At the r2SCAN+rVV10 level, O3 adsorbed on Pt(111), with a quarter layer of O in fcc hollows (2×2) (coverage 0.94 per nm², reacted: split into O2 (on Pt) and O (on Pt), 1 O-O bond opened) (remark: not checked against measurements; other products may be lower) shows a ΔE$_{ads}$, reactive, from the gas phase (exothermic < 0) of -2.54 eV.
At the r2SCAN+rVV10 level, BCl$_3$ on the bare, symmetric-dimer (2×1)-reconstructed diamond(100) surface (coverage 0.99 per nm², reacted: split into BCl2 (on C) and Cl (on C), 1 B-Cl bond opened) (remark: this method missed its lab check; other products may be lower) shows a ΔE$_{ads}$, reactive, from the gas phase (exothermic < 0) of -2.79 eV.